Within PBEsol, TlSbTeO6 [No. 149] ((0001) plane strained biaxially by +2%) (remark: without LO-TO splitting) is found to have a top zone-centre optical mode of 627 cm⁻¹.